Computed values

Task: estimate the LAK on r2SCAN geometries result for a Zn atom (neighbours O at 2.06, 2.06, 2.07, 2.11 and 2.12 Å; H at 2.13 Å; nearest metal Zn at 2.77 Å; 2.13 Å from the defect) at interstitial H (charge 0; as H on metal; nearest metals Zn at 1.7 Å, Zn at 2.1 Å, Zn at 2.8 Å, Zn at 3.0 Å and Zn at 3.1 Å) in amorphous indium zinc oxide with an atomic In:Zn ratio of 1:3 (remark: a learned potential made the glass; the structure isn't a minimum in HSE06; the isotropic part lacks core polarization; this form is never the stable one in HSE06).
Answer: a_iso(⁶⁷Zn) -17.1 MHz, ⁶⁷Zn hyperfine tensor eigenvalue closest to zero -13.8 MHz, ⁶⁷Zn hyperfine coupling A_yy (intermediate-magnitude principal value) -17.6 MHz and ⁶⁷Zn hyperfine coupling A_zz (largest-magnitude principal value) -19.9 MHz

Task: estimate the LAK on r2SCAN geometries result for a Zn atom (neighbours O at 1.94, 1.99, 2.02 and 2.07 Å; H at 1.67 Å; nearest metal Ga at 2.91 Å; 1.67 Å from the defect) at interstitial H (charge 0; as H on metal; nearest metals Zn at 1.7 Å, Zn at 1.7 Å, Ga at 3.0 Å, Zn at 3.3 Å and In at 3.4 Å) in low-density non-crystalline InGaZnO4 (mass density 5.53 g/cm³) (remark: a learned potential made the glass; the structure isn't a minimum in HSE06; the isotropic part lacks core polarization; this form is never the stable one in HSE06).
Answer: a_iso(⁶⁷Zn) -7.4 MHz, ⁶⁷Zn hyperfine tensor eigenvalue closest to zero -15.6 MHz, ⁶⁷Zn hyperfine coupling A_yy (intermediate-magnitude principal value) 16.0 MHz and ⁶⁷Zn hyperfine coupling A_zz (largest-magnitude principal value) -22.7 MHz

Q: What does HSE06 on r2SCAN geometries give for a Zn atom (neighbours O at 1.93, 1.95, 1.96 and 2.00 Å; nearest metal Ga at 2.96 Å; 2.84 Å from the defect) at an O vacancy (charge +1; the missing O was bonded to 1 Ga and 2 Zn; nearest metals Ga at 1.8 Å, Zn at 1.9 Å, Zn at 2.6 Å, Zn at 2.8 Å and Zn at 2.9 Å) in amorphous gallium zinc oxide with an atomic Ga:Zn ratio of 1:5 (remark: not checked against measurements; a learned potential made the glass; the isotropic part lacks core polarization; this form is never the stable one in HSE06)?
A: The a_iso(⁶⁷Zn) is -8.1 MHz, the ⁶⁷Zn hyperfine tensor eigenvalue closest to zero is -7.5 MHz, the ⁶⁷Zn hyperfine coupling A_yy (intermediate-magnitude principal value) is -8.3 MHz and the ⁶⁷Zn hyperfine coupling A_zz (largest-magnitude principal value) is -8.5 MHz.

Q: What does r2SCAN give for a Zn atom (neighbours O at 1.95, 1.97, 2.00 and 2.04 Å; nearest metal Ga at 2.97 Å; 2.4 Å from the defect) at an O vacancy holding one H (charge 0; as H on metal; the missing O was bonded to 2 Ga and 1 Zn; nearest metals Zn at 1.8 Å, Ga at 1.9 Å, Zn at 2.5 Å, Ga at 2.8 Å and Ga at 3.3 Å) in amorphous Ga-Zn oxide (Ga:Zn = 1:1) (remark: not checked against measurements; a learned potential made the glass; the isotropic part lacks core polarization; this form is never the stable one in HSE06)?
A: The a_iso(⁶⁷Zn) is 13.0 MHz, the ⁶⁷Zn hyperfine tensor eigenvalue closest to zero is 12.2 MHz, the ⁶⁷Zn hyperfine coupling A_yy (intermediate-magnitude principal value) is 12.5 MHz and the ⁶⁷Zn hyperfine coupling A_zz (largest-magnitude principal value) is 14.1 MHz.